DFT results

Q: What does HSE06 give for a N–Al defect pair (N_O–Al_Zr) in baddeleyite (zirconium oxide) (charge +3, spin 1/2, on the O site with 3 Zr at a mean 2.09 Å, about C1 symmetry, nucleus: Zr with 7 O at 2.07 to 2.31 Å, 3.23 Å from the atom with the most spin) (remark: the isotropic part lacks core polarization)?
A: The b(⁹¹Zr) (axial hf coupling, A∥ = a + 2b) is -3.12 MHz.

Task: estimate the PBEsol on HSE06 geometries result for an O–Zr defect pair (O_i–Zr_Y) in cubic yttrium(III) oxide in Ia-3 (charge 0, spin 1/2, on the Y site with 6 O at a mean 2.28 Å, about C1 symmetry, nucleus: Zr with 7 O at 2.12 to 2.25 Å, part of the defect, 2.12 Å from the atom with the most spin) (remark: this charge is never the stable one; the isotropic part lacks core polarization).
Answer: b(⁹¹Zr) (axial hf coupling, A∥ = a + 2b) 0.62 MHz